At the r²SCAN+rVV10 with HSE06 band edges level, the point defect Au<sub>Zn</sub> in tetragonal MgZnSe<sub>2</sub> (space group #115) (ordered alloy, chemical potentials referenced to the elemental phases) (remark: not checked against measurements) shows a formation energy (E<sub>F</sub> = E<sub>g</sub>/2) of 2.43 eV and a favored charge state for the Fermi level at the gap center of -1 e. According to HSE06, the point defect Pd<sub>Si</sub> in orthorhombic Si<sub>2</sub>CN<sub>4</sub> (space group #41) (chemical potentials referenced to the elemental phases) (remark: a hybrid suits this metal reservoir poorly; not checked against measurements) has a formation energy (E<sub>F</sub> = E<sub>g</sub>/2) of 7.04 eV, a favored charge state for the Fermi level at the gap center of -1 e, a defect formation energy of the +1 charge state for E<sub>F</sub> at the valence band edge of 8.03 eV, a defect formation energy of the 0 charge state for E<sub>F</sub> at the valence band edge of 8.39 eV, a defect formation energy of the -1 charge state for E<sub>F</sub> at the valence band edge of 9.93 eV and a defect formation energy of the -2 charge state for E<sub>F</sub> at the valence band edge of 12.96 eV. At the r²SCAN with HSE06 band edges level, the point defect Pd<sub>Ta</sub> in LiNbO3-type LiTaO<sub>3</sub> (under the most favourable growth conditions for the dopant, Δμ_Pd = -0.08 eV and Δμ_Ta = -8.51 eV relative to the elemental phases) (remark: not checked against measurements) shows a formation energy (E<sub>F</sub> = E<sub>g</sub>/2) of 1.70 eV. At the rev-vdW-DF2 with HSE06 band edges level, Ce substituting for Pb in tetragonal PTO (Δμi = 0 for all elements, relative to the elemental phases) (remark: not checked against measurements) shows a formation energy (E<sub>F</sub> = E<sub>g</sub>/2) of -5.29 eV and a favored charge state for the Fermi level at the gap center of 1 e. At the HSE06 level, the point defect Sn<sub>Ga</sub> in cubic GaAl<sub>3</sub>P<sub>4</sub> (space group #215) (ordered alloy, chemical potentials referenced to the elemental phases) (remark: not checked against measurements) shows a formation energy (E<sub>F</sub> = E<sub>g</sub>/2) of 1.01 eV, a favored charge state for the Fermi level at the gap center of 1 e and a defect formation energy of the +1 charge state for E<sub>F</sub> at the valence band edge of -0.14 eV. At the HSE06 level, the point defect Si<sub>i</sub> in inverse spinel Zn<sub>2</sub>SnO<sub>4</sub> (space group #91) (chemical potentials referenced to the elemental phases) (remark: a lower state may be missing; the guest may have taken a host atom's site; not checked against measurements) shows a formation energy (E<sub>F</sub> = E<sub>g</sub>/2) of -3.71 eV, a favored charge state for the Fermi level at the gap center of 4 e and a defect formation energy of the +4 charge state for E<sub>F</sub> at the valence band edge of -10.34 eV. According to HSE06, Sb on Ti's site in rhombohedral BaTiO3 (space group R3m) (with the pure elements as reservoirs) (remark: a hybrid suits this metal reservoir poorly; not checked against measurements) has a formation energy (E<sub>F</sub> = E<sub>g</sub>/2) of 5.17 eV, a favored charge state for the Fermi level at the gap center of 1 e, a defect formation energy of the +1 charge state for E<sub>F</sub> at the valence band edge of 3.09 eV and a defect formation energy of the 0 charge state for E<sub>F</sub> at the valence band edge of 6.59 eV. At the HSE06 level, the point defect N<sub>O</sub> in rhombohedral perovskite LaAlO<sub>3</sub> (chemical potentials referenced to the elemental phases) (remark: not checked against measurements) shows a formation energy (E<sub>F</sub> = E<sub>g</sub>/2) of 4.87 eV, a favored charge state for the Fermi level at the gap center of -1 e, a defect formation energy of the +3 charge state for E<sub>F</sub> at the valence band edge of 1.52 eV, a defect formation energy of the 0 charge state for E<sub>F</sub> at the valence band edge of 5.66 eV and a defect formation energy of the -1 charge state for E<sub>F</sub> at the valence band edge of 7.60 eV. According to rev-vdW-DF2 with HSE06 band edges, the point defect Co<sub>i</sub> in fluorite CaF<sub>2</sub> (chemical potentials referenced to the elemental phases) (remark: a lower state may be missing; not checked against measurements) has a formation energy (E<sub>F</sub> = E<sub>g</sub>/2) of 3.96 eV and a favored charge state for the Fermi level at the gap center of 1 e. According to rev-vdW-DF2 with HSE06 band edges, the point defect Au<sub>i</sub> in monoclinic ScAl<sub>7</sub>N<sub>8</sub> (space group #8) (ordered alloy, chemical potentials referenced to the elemental phases) (remark: a lower state may be missing; not checked against measurements) has a formation energy (E<sub>F</sub> = E<sub>g</sub>/2) of 5.89 eV and a favored charge state for the Fermi level at the gap center of 1 e. At the r²SCAN with HSE06 band edges level, the point defect Re<sub>Zn</sub> in cubic MgZn<sub>3</sub>Se<sub>4</sub> (space group #215) (ordered alloy, chemical potentials referenced to the elemental phases) (remark: not checked against measurements) shows a formation energy (E<sub>F</sub> = E<sub>g</sub>/2) of 4.47 eV and a favored charge state for the Fermi level at the gap center of 1 e. At the rev-vdW-DF2 with HSE06 band edges level, the point defect Ag<sub>i</sub> in rhombohedral Sb<sub>2</sub>Te<sub>3</sub> (space group #166) (chemical potentials referenced to the elemental phases) (remark: an unsure finite-size correction; a lower state may be missing; not checked against measurements) shows a formation energy (E<sub>F</sub> = E<sub>g</sub>/2) of 0.63 eV and a favored charge state for the Fermi level at the gap center of 1 e. According to HSE06, the point defect Si<sub>i</sub> in rock-salt PbSe (space group #225) (chemical potentials referenced to the elemental phases) (remark: a lower state may be missing; not checked against measurements) has a formation energy (E<sub>F</sub> = E<sub>g</sub>/2) of 1.66 eV, a favored charge state for the Fermi level at the gap center of 4 e, a defect formation energy of the +4 charge state for E<sub>F</sub> at the valence band edge of 0.22 eV and a defect formation energy of the +2 charge state for E<sub>F</sub> at the valence band edge of 1.18 eV. At the rev-vdW-DF2 with HSE06 band edges level, the point defect Mn<sub>Te</sub> in α-TeO<sub>2</sub> (space group #92) (chemical potentials referenced to the elemental phases) (remark: not checked against measurements) shows a formation energy (E<sub>F</sub> = E<sub>g</sub>/2) of -1.04 eV and a favored charge state for the Fermi level at the gap center of -1 e. At the HSE06 level, the point defect Zn<sub>In</sub> in tetragonal InAlP<sub>2</sub> (space group #115) (chemical potentials referenced to the elemental phases) (remark: not checked against measurements) shows a formation energy (E<sub>F</sub> = E<sub>g</sub>/2) of 0.11 eV, a favored charge state for the Fermi level at the gap center of -1 e, a defect formation energy of the 0 charge state for E<sub>F</sub> at the valence band edge of 1.01 eV and a defect formation energy of the -1 charge state for E<sub>F</sub> at the valence band edge of 1.25 eV. According to r²SCAN with HSE06 band edges, the point defect Li<sub>i</sub> in cubic Ga<sub>3</sub>AlP<sub>4</sub> (space group #215) (ordered alloy, chemical potentials referenced to the elemental phases) (remark: a lower state may be missing; not checked against measurements) has a formation energy (E<sub>F</sub> = E<sub>g</sub>/2) of -0.29 eV and a favored charge state for the Fermi level at the gap center of 1 e.